Task: estimate the r2SCAN meta-GGA result for CaGaTeBr3 (P3m1) (temperature: 300, doping: 19).
Answer: electron inertial (conductivity) effective mass at 300 K for n = 10¹⁹ cm⁻³ 0.36 mₑ, Fermi surface complexity factor at an electron concentration of 10¹⁹ cm⁻³ and 300 K 6.5, peak thermoelectric power factor (PF) for electrons along the most favorable axis at 300 K with a constant relaxation time of 10 fs 32.4 μW/(cm K²), m*_cond (10¹⁹ holes/cm³, 300 K) 0.48 mₑ, hole Fermi-surface complexity factor (carrier density 10¹⁹ cm⁻³, T = 300 K) 1.4 and maximum p-type power factor along the best axis at 300 K (τ = 10 fs) 5.4 μW/(cm K²)

Task: estimate the r2SCAN meta-GGA result for ZnB2S4 (I-4) (temperature: 300, doping: 19).
Answer: electron inertial (conductivity) effective mass at 300 K for n = 10¹⁹ cm⁻³ 0.55 mₑ, Fermi surface complexity factor at an electron concentration of 10¹⁹ cm⁻³ and 300 K 1.0, peak thermoelectric power factor (PF) for electrons along the most favorable axis at 300 K with a constant relaxation time of 10 fs 3.4 μW/(cm K²), m*_cond (10¹⁹ holes/cm³, 300 K) 1.08 mₑ, hole Fermi-surface complexity factor (carrier density 10¹⁹ cm⁻³, T = 300 K) 7.9 and maximum p-type power factor along the best axis at 300 K (τ = 10 fs) 43.9 μW/(cm K²)